| Crystal | Symmetry | Functional | Remark | Density of states within about 0.4 eV of the Fermi level [states/eV per atom] |
|---|---|---|---|---|
| La4 Sn3 | No. 220 | r2SCAN+SOC | doubtful: the average over energy may be far from the value at the Fermi level itself, and can even change the other way | 0.484 |